Calculated properties

We ran ωB97X-D3(BJ) on gaseous Fe(acac)3⁻ (quintet, anion of: tris(acetylacetonato)iron) and found that its ZPE correction is 9.152 eV. We ran rev-vdW-DF2 on the reaction Rh(EtCp)(chd)* + O* → Rh(cyclo[C(CHCH3)CHCHCHCH])(chd)* + OH* on Rh(100) (chd: 1,3-cyclohexadiene) and found that its dTS(C-H), breaking bond is 1.37 angstrom, its H···O distance in the TS geometry (bond making) is 1.17 angstrom, its abs(ν_imag) at the TS, rigid slab is 984 cm-1, its q_ads(TS), net Bader charge is -0.44 e and its ZPE difference between transition state and initial state is -0.11 eV. We ran HSE06 on a pair made of a Sc-for-Hf substitution and a S-for-O substitution in monoclinic HfO₂ in P2₁/c (charge 0, spin 1/2, on the O site with 3 Hf at a mean 2.08 Å, about C1 symmetry, nucleus: Sc with 6 O at 2.06 to 2.39 Å and 1 S at 2.41 Å, part of the defect, 2.41 Å from the atom with the most spin) (remark: not checked against measurements; this charge is never the stable one) and found that its CQ(⁴⁵Sc) is 19.7 MHz and its quadrupole asymmetry parameter is 0.28. We ran r²SCAN on r²SCAN+rVV10 geometries on a surface O atom (bonded to 2 Zr, and to C of the adsorbate; 0.1 Å above the adsorbate-free surface's top heavy atom) beside intact adsorbed CO2 on bare m-ZrO₂(-111) surface (surface coverage 0.75 nm⁻²) and found that its Bader effective charge of oxygen in the ground state is -1.27 e and its q_Bader(O) with the core hole (hole charge included) is -0.75 e. We ran RPBE on rescaled r²SCAN geometries on He at a vacancy trap on the Ir sublattice of IrAl intermetallic in Pm-3m (8 Al and 6 Ir around the helium atom) (remark: not checked against measurements; the real crystal is probably full of vacancies, unlike this ideal one) and found that its vacancy trapping energy of interstitial helium neglecting zero-point energy (positive when trapping is favorable) is 4.08 eV and its Eb(He–vacancy) for interstitial He (positive = bound, incl. r²SCAN ZPE) is 4.12 eV. We ran PBEsol on HSE06 geometries on a pair made of a F-for-O substitution and a F-for-O substitution in rutile (TiO₂) (charge 0, spin 1, about C2 symmetry, nucleus: Ti with 6 O at 1.91 to 2.00 Å, 3.56 Å from the atom with the most spin, mean of 2 alike) (remark: not checked against measurements) and found that its nuclear quadrupole coupling constant CQ of ⁴⁷Ti is -12.5 MHz. We ran r²SCAN+rVV10 on the band of the O-H stretch of OH bonded to Ga (2 modes per cell) at the reacting site before the step Ga-O-H* + HfCl4 → Ga-O-HfCl3* + HCl (earlier: GaMe3 binds at O-H and loses Me as CH4, then H2O replaces the grafted group's Me with OH, releasing CH4 (twice)) on α-cristobalite SiO₂(101) surface with 4.9 single silanol groups per nm² (1.6 nm² surface cell) and found that its average bond length for the stretching mode is 0.961 angstrom and its Cartesian interatomic force constant along the bond is 50.3 eV/Å². We ran r²SCAN on an ordered alloy with Rh substituting for 1 of 16 Mo atoms in Mo in Im-3m (Mo₁₅Rh (Pm-3m), neutral cell, [100] uniaxial tension with lateral and shear stresses relaxed) and found that its length of the most stretched Mo–Mo bond at 0% tensile strain is 3.181 angstrom, its length of the most stretched Mo–Mo bond at 1% tensile strain is 3.215 angstrom, its length of the most stretched Mo–Mo bond at 2.5% tensile strain is 3.267 angstrom, its length of the most stretched Mo–Mo bond at 5% tensile strain is 3.354 angstrom, its length of the most stretched Mo–Mo bond at 7.5% tensile strain is 3.442 angstrom and its length of the most stretched Mo–Mo bond at 10% tensile strain is 3.535 angstrom. We ran binary-encounter-Bethe (BEB) theory on Hartree-Fock orbitals with an ωB97M-V threshold on gaseous MgCpCl (name: chloro(cyclopentadienyl)magnesium) (remark: not checked against measurements) and found that its Maxwellian EII rate coefficient at kT_e = 2 eV is 5.6e-16 m³/s, its Maxwellian EII rate coefficient at kT_e = 3 eV is 4.1e-15 m³/s, its Maxwellian EII rate coefficient at kT_e = 5 eV is 2.4e-14 m³/s and its Maxwellian EII rate coefficient at kT_e = 10 eV is 1.2e-13 m³/s. When an O atom (neighbours Ga at 1.90 Å (which has 5 O), In at 2.06 Å (5 O), In at 2.12 Å (6 O); 2.75 Å from the defect) at interstitial H (charge -1; as H on metal; nearest metals In at 1.8 Å, In at 2.0 Å, Ga at 2.9 Å, In at 3.1 Å and In at 3.3 Å) in amorphous In-Ga oxide (In:Ga = 3:1) is calculated with r²SCAN (remark: such values missed their lab check; a learned potential made the glass; usually not the lowest form at this charge), the ¹⁷O quadrupole coupling constant (C_Q) is 4.18 MHz and the η (EFG) is 0.73. We ran harmonic transition-state theory on rev-vdW-DF2 on the elementary step CH₃OH(ad) → CH₂OH(ad) + H(ad) on acac-modified Ir(211) (ligand density 1.6 nm⁻²) (1.82 nm² cell, acac: acetylacetonate) (remark: this method missed its lab check on clean surfaces' barriers; the layer has a lower arrangement that the search missed; the layer rearranges into a higher form than its reference, and a lower one may exist; the search may have missed a lower arrangement of the layer) and found that its log10 of the rate constant of the forward reaction in s⁻¹ at 200 °C is 6.6, its log10 of the rate constant of the forward reaction in s⁻¹ at 300 °C is 7.6, its log10 of the rate constant of the forward reaction in s⁻¹ at 400 °C is 8.3 and its log10(k_rev/s⁻¹) at 300 °C, per site at unit coverages is 2.0. When a single Ag adatom at a B step (with a triangular microfacet) of Al(111) is calculated with transition-state theory on RPBE with r²SCAN+rVV10's prefactor (remark: the same calculation in r2SCAN+rVV10 missed its lab check on barriers; only a scale, as the barrier is under 3 kT), the hop-over (roll-over) step-descent rate per path at 250 °C is 1.2e+11 s⁻¹ and the hop-over (roll-over) step-descent rate per path at 400 °C is 2.2e+11 s⁻¹.